reaction of NH3 with Ge(SiH3)(OH)2–SiH3 (model compound for SiGe) that cleaves the Ge–Si linkage in aqueous solution, adduct-free direct pathway, 1 M etchant, 3 added explicit waters | ωB97M-V/SMD//B3LYP-D4 (remark: this method missed its lab check; no saddle was found, so a constrained structure stands in for it) | electronic energy of the first transition state relative to the separated reactants (Ge-N forms and Ge-Si breaks) 74.5 kJ/mol
aqueous cleavage of the Ga-N bond of Ga(OH)2(H2O)-NHGa(OH)2(H2O) (a cluster model of GaN) by oxalic acid, 1 M etchant, 3 more waters treated explicitly, bond from the metal to the incoming group forms first | ωB97M-V/SMD//B3LYP-D4 (remark: this method missed its lab check; the vibrations don't confirm a saddle; includes the metal's uptake of water; the metal may hold too few waters; forms with a further bridge, which can be much lower, were left out) | electronic energy ΔE of the first TS (formation of the gallium-oxygen bond) with the isolated reactants as zero -82.1 kJ mol⁻¹
H3PO4-assisted hydrolysis of the Si–O bond in the SiO2 cluster model SiF3-OSi(OH)3 in aqueous solution, microsolvated by 3 extra waters, 1 mol/L etchant, associative route | ωB97M-V/SMD//B3LYP-D4 (remark: this method missed its lab check; no saddle was found, so a constrained structure stands in for it) | electronic energy ΔE of the first TS (formation of the silicon-oxygen bond) with the isolated reactants as zero -45.3 kJ mol⁻¹
the aqueous cleavage of the Si-Si bond of Si(SiH3)F2-SiH3 (a cluster model of silicon) by H3PO4, 3 further explicit waters, etchant at 1 mol/L, associative path | ωB97M-V/SMD//B3LYP-D4 (remark: this method missed its lab check; the vibrations don't confirm a saddle) | electronic energy ΔE of the first TS (formation of the silicon-oxygen bond) with the isolated reactants as zero -43.8 kJ mol⁻¹